With r²SCAN with a full core hole, we obtain for an O atom (neighbours Ga at 1.80 Å (which has 4 O), In at 2.07 Å (6 O), Zn at 2.09 Å (5 O)) in a-In–Ga–Zn–O with cation ratio In:Ga:Zn = 1:4:1 (melt-quench model no. 7, without defects, 1 eV smearing, energy calibration from the experimental ZnO peak position) (remark: not checked against measurements; a learned potential made the glass) a peak cross-section of the O K-edge absorption (1st of 4 peaks) of 0.93 Mb, a peak cross-section of the O K-edge absorption (2nd of 4 peaks) of 0.88 Mb, a peak cross-section of the O K-edge absorption (3rd of 4 peaks) of 0.57 Mb and a peak cross-section of the O K-edge absorption (4th of 4 peaks) of 0.45 Mb.